a single Rh adatom at an A step (with a square microfacet), with Al in every second site of its edge, of Rh(111) was studied in RPBE (remark: the added element's arrangement is assumed), where its E<sub>step</sub> − E<sub>terrace</sub> (adatom at the lower step edge) equals -1.211 eV.